free-standing wz-ZnO(10$\bar{1}$0) (bulk space group P6_3mc, thickness of 6 cation layers), 2×1 cell, bare, 1 In on Zn sites and 1 N on O sites per 34 Å² cell, dopants in the outermost cation layer by PBEsol on r2SCAN+rVV10 geometries (remark: the same calculation in r2SCAN+rVV10 missed its lab check) -> E$_{seg}$(In) vs. slab center, negative means segregation is favored -0.484 eV per In
a-InGaZnO (In:Ga:Zn = 2:1:2), In atom (bonded to 6 O; 3.85 Å from the defect) at interstitial H (charge +1; as a hydroxyl; nearest metals Zn at 2.5 Å, In at 2.6 Å, In at 2.7 Å, Zn at 2.9 Å and In at 3.1 Å) by HSE06 on r2SCAN geometries (remark: such values missed their lab check, which had only other elements; a learned potential made the glass) -> ¹¹⁵In quadrupolar coupling constant C_Q -208 MHz